Calculated properties

DD-RSH-CAM + a hydrogenic model with r²SCAN's band mass run on rhombohedral bismuth telluride, Sb-for-Te substitution, on the 6c site with 3 Bi + 2 Te neighbours at a mean 3.36 Å (remark: spin-orbit coupling matters here, and is left out; this method missed its lab check) finished: E(0/-) - E_VBM = 0.00 eV, E_CBM - E(0/-) = 0.70 eV